Simulation summary

* Cd₅Hg₂S₆Se (space group Imm2), uniaxial strain ε = +1% along [100]: r²SCAN E_strained − E_unstrained 0.372 meV per atom, applied uniaxial stress (σ > 0 for tension) 0.456 GPa
* Pd₃Zn (space group Pm3̄m), under biaxial strain of +1.5% in the (001) plane, other dimensions fixed: PET-OMAD-S (machine-learned potential) E_strained − E_unstrained 6.327 meV per atom, mean in-plane stress (negative in compression) 4.588 GPa
* ordered ZnS₀.₅Te₀.₅ (space group P3m1), uniaxial strain ε = -1.5% along [0001]: GGA-PBEsol E_strained − E_unstrained 2.008 meV per atom, applied uniaxial stress (σ > 0 for tension) -1.547 GPa
* YFI2 (space group P63/mmc), +3% biaxial strain in the (11-20) plane, other dimensions held: vdW-DF E_strained − E_unstrained 8.696 meV per atom, mean in-plane stress (negative in compression) 1.422 GPa
* 4H-gallium selenide, uniaxial strain ε = -2% along [112̄0]: rVV10 E_strained − E_unstrained 2.630 meV per atom, applied uniaxial stress (σ > 0 for tension) -1.675 GPa
* ordered Si₀.₅Ge₀.₂₅Sn₀.₂₅ (space group Cm), uniaxial strain ε = -1% along [010]: GGA-PBEsol E_strained − E_unstrained 0.787 meV per atom, applied uniaxial stress (σ > 0 for tension) -1.026 GPa
* ordered Ga₀.₇₅Al₀.₂₅P₀.₂₅As₀.₇₅ (space group P3m1), under biaxial strain of +2% in the (0001) plane, other dimensions fixed: PET-OMat-S+D3(BJ) (machine-learned potential) E_strained − E_unstrained 9.542 meV per atom, mean in-plane stress (negative in compression) 3.291 GPa
* AcAgOSe (space group P4/nmm), +0.5% biaxial strain parallel to (110): GGA-PBEsol E_strained − E_unstrained 0.388 meV per atom, mean in-plane stress (negative in compression) 0.605 GPa
* magnesium cyanamide (space group R3̄m), uniaxial strain ε = -3% along [112̄0]: GGA-PBEsol E_strained − E_unstrained 4.156 meV per atom, applied uniaxial stress (σ > 0 for tension) -4.091 GPa
* SnGeSi₄ (space group I4̄m2), under biaxial strain of -2.25% in the (001) plane, other dimensions fixed: DFT-LDA E_strained − E_unstrained 14.16 meV per atom, mean in-plane stress (negative in compression) -4.701 GPa
* AlB₄N₅ (space group I4̄m2), -2.25% biaxial strain parallel to (001): r²SCAN E_strained − E_unstrained 16.62 meV per atom, mean in-plane stress (negative in compression) -18.34 GPa
* silver aluminium selenide (space group P4̄m2), under biaxial strain of +2.4% in the (001) plane, other dimensions fixed: DFT-LDA E_strained − E_unstrained 11.30 meV per atom, mean in-plane stress (negative in compression) 3.000 GPa
* Ca3PBr3 (space group Pm-3m), -1% uniaxial strain along [001]: r²SCAN E_strained − E_unstrained 0.847 meV per atom, applied uniaxial stress (σ > 0 for tension) -0.959 GPa
* Fr₂CuAgTiS₄ (space group C222), uniaxial strain ε = +2% along [010]: GGA-PBEsol E_strained − E_unstrained 1.337 meV per atom, applied uniaxial stress (σ > 0 for tension) 0.833 GPa
* ordered NbNiSi₀.₂₅Ge₀.₇₅ (space group I4mm), uniaxial strain ε = -0.75% along [110]: SevenNet-0 (machine-learned potential) E_strained − E_unstrained 0.143 meV per atom, applied uniaxial stress (σ > 0 for tension) -0.422 GPa
* Se₄O₉ (space group R3̄), -3% biaxial strain parallel to (0001): r²SCAN+D3(BJ) (remark: doubtful) E_strained − E_unstrained 8.809 meV per atom